Simulation summary

crystal  space group  method  shear modulus [GPa]  Young's modulus [GPa]
La3BiSe2  P-3m1  r2SCAN meta-GGA  34  87
Na2GeP2  No. 72  r2SCAN+rVV10  12  32